First-principles data

Sr₂BiO₃I (space group No. 11) was studied in r²SCAN+rVV10, where its crystallographic density D_x equals 5.70 g cm⁻³, its decomposition energy (negative if stable) equals 96 meV/atom and its E_coh equals 4.60 eV per atom.
ScPt2Ge (space group Cmcm) was studied in r²SCAN, where its B_0 equals 171 GPa.
Within r²SCAN+D3, MgSi(OH)₆ (space group No. 146) is found to have a formation energy from the elements of -1.8 eV per atom.
P-copper tungsten sulfide was studied in r²SCAN+rVV10, where its computed E_g^dir equals 1.89 eV.